DFT results

lead titanium oxide (Pb2Ti3O8) (space group C2/m), wavelength: 365, thickness: 1000, diameter: 30, bias: 2, gap: HSE06, bands: semilocal by a photodiode's simulation (drift-diffusion, with HSE06's gap and AMSET on r2SCAN's bands) -> photodiode bandwidth 3.48 GHz, quantum efficiency at 365 nm 28 %, bandwidth-efficiency product 0.96 GHz, saturation current density 2677.1 A/cm²
copper zinc gallium telluride (CuZn2GaTe4) (space group I-42m), wavelength: 450, thickness: 1000, diameter: 30, bias: 2, gap: HSE06, bands: semilocal by a photodiode's simulation (drift-diffusion, with HSE06's gap and AMSET on r2SCAN's bands) -> photodiode bandwidth 27.71 GHz, quantum efficiency at 450 nm 100 %, bandwidth-efficiency product 27.71 GHz, saturation current density 2411.9 A/cm²